* LaSc3Se6 (space group Imm2): DFT-r2SCAN hole mass (harmonic mean over directions) 0.523 m_e
* Sr6AsP2At3 (space group C2/m), +2% strain along the [100] axis, no transverse cell relaxation: DFT-r2SCAN (remark: doubtful) hole mass (harmonic mean over directions) 0.827 m_e
* TiNbPtSi3 (space group Amm2): DFT-PBEsol formation energy -0.56 eV per atom
* Rb2K2AuBr2Cl (space group P2/m): rSCAN calculated smallest direct gap 3.456 eV